First-principles data

Calculations on TaV5W6 (space group Immm) with SevenNet-l3i5 (machine-learned potential) yield a bulk modulus B of 265 GPa.
Calculations on a v_Pd^0 center (site 3 of 5) in Pd12Sn3W (space group P4/mmm) (supercell size: 32 atoms, reference: pure elements) with r²SCAN yield a defect formation enthalpy ΔHf of 1.29 eV.
Calculations on NbO6Pb2Ti (space group P4/mmm) with GGA-PBEsol yield a volume of 12.6 Å^3/atom.
Calculations on a (0001) film of Mn2Bi3 (about 9 Å thick) with HSE yield a DOS within ~0.2 eV of EF of 0.458 states/eV per atom, a spin polarization near the Fermi level of 2.41 % and a largest atomic spin magnetic moment of 4.437 Bohr magnetons.
With HSE, we obtain for S substituting for O in ferroelectric LiNbO3 (space group R3c) (1 in 24) (remark: doubtful: the cell isn't fully relaxed) a substitution energy E_sub of 4.13 eV.
With Hartree-Fock, we obtain for a Ru_Te center in β-O3Te (substitution level 1/8) a total spin moment ms of the cell of 2 Bohr magnetons and a largest atomic spin magnetic moment of 2.039 Bohr magnetons.
Calculations on Ca4H3F5 (space group P-43m) with GGA-PBEsol yield a VRH Poisson's ratio of 0.266, a longitudinal acoustic velocity (polycrystalline average) of 6.699 km/s, a shear sound speed (polycrystalline) of 3.781 km/s and a Debye temperature from elastic constants of 530.3 K.
Calculations on a Pd_Y^0 center in BPd6Y2 (space group Fm-3m) (supercell of 36 atoms) with r²SCAN yield an average displacement of first-nearest-neighbor atoms away from the defect site of -0.036 angstrom and a largest atomic shift in the host crystal of 0.036 angstrom.
Calculations on a v_Ni^0 center (site 1 of 4) in Au3Ni8Sc (space group R3m) (supercell of 36 atoms) with GGA-PBEsol yield a DOS within ~0.4 eV of EF of 1.185 states/eV per atom, a spin polarization near the Fermi level of -6.80 %, a total spin moment ms of the cell of 1.81 Bohr magnetons and a largest atomic spin magnetic moment of 0.279 Bohr magnetons.
Calculations on a MgMn2Rh3(1 1 0) slab (space group P4/mmm) (8.5 Å thin film) with r²SCAN yield a magnetic moment per atom of 1.49 Bohr magnetons per atom.
With MS-PBEl, we obtain for a Xe_i^0 center in AgSc2Si2 (space group P4/mbm) (supercell size: 30 atoms, reference: pure elements) (remark: doubtful: it includes the strain energy of another functional's geometry) a defect formation enthalpy ΔHf of 7.19 eV.
With LDA, we obtain for In3GaTe3Se (space group P1) a volume of 26.5 Å^3/atom.
Calculations on a GdPPt(11-20) slab (space group P-6m2) (6.2 Å thin film) with SevenNet-l3i5 (machine-learned potential) yield a specific surface energy of 1.26 J/m2.
With LDA, we obtain for N3OZr4 (space group Cmmm) a DOS within ~0.4 eV of EF of 0.346 states/eV per atom.
With LDA, we obtain for a CdSe2Te2Zn3(11-20) slab (space group P3m1) (6.3 Å thin film) a theoretical bandgap energy of 1.87 eV.
With r2SCAN+rVV10, we obtain for the (010) surface of Nb2Ni2GeSi (space group Pmc21) (7.1 Å film) a DOS within ~0.2 eV of EF of 0.901 states/eV per atom.
Calculations on Ag2HgS2Se2Sn (space group P1) with r²SCAN yield a formation energy from the elements of -0.27 eV/atom.
With r²SCAN, we obtain for a v_As^0 center (site 3 of 3) in As4AuLa2Ni3 (space group P-4m2) (supercell size: 40 atoms, reference: pure elements) a defect formation enthalpy ΔHf of 1.05 eV.
With PET-OMat-S (machine-learned potential), we obtain for an Al6NbTi(0 1 0) slab (space group C2/m) (7.6 Å thin film) a specific surface energy of 1.81 J/m2.
With r²SCAN, we obtain for a Ga_i^0 center in AsBa2GaPd6 (space group R-3m) (supercell of 30 atoms) (remark: doubtful: the average over energy may be far from the value at the Fermi level itself, and can even change the other way) a DOS within ~0.4 eV of EF of 0.309 states/eV per atom.
Calculations on an In_Pt center in L12 Pt3Ti (with 16.7% indium) with HSE (remark: doubtful: the average over energy may be far from the value at the Fermi level itself, and can even change the other way) yield a DOS within ~0.4 eV of EF of 0.632 states/eV per atom.
Calculations on CoGa5Ir6 (space group Immm) with LDA (remark: doubtful: it includes the strain energy of another functional's geometry) yield a formation energy from the elements of -0.29 eV/atom.
With HSE06+D3(BJ), we obtain for Hf2Se7Ta2Te (space group Pm) a DOS within ~0.4 eV of EF of 0.301 states/eV per atom.
Calculations on a Ga_Sn center in Ge3Se3SnTe (space group R3m) (substitution level 1/4) with optB88-vdW (remark: doubtful: it includes the strain energy of another functional's geometry) yield a substitution energy E_sub of 0.17 eV.